{"formula": "fluorinated w-ZnO(101̄0), 11.9 F nm⁻²", "case": "Mo atom (bonded to 2 O and 2 Cl, and to O and F of the surface) of intact adsorbed MoO2Cl2, θ = 0.75 nm⁻²", "xc": "r2SCAN ΔSCF on r2SCAN+rVV10 geometries", "remark": "not checked against measurements; the surface is metastable, as it has a lower form; partly dissociated, with a bond stretched by over 18%; at best metastable, as a reacted form is lower; a bond of the surface opens; functionals disagree widely; less sure for a transition metal in a compound", "Mo 3d5/2 core-level shift in the initial-state approximation, referenced to Mo with 2 O and 2 Cl bonded neighbours in gaseous MoO₂Cl₂ [eV]": 1.48}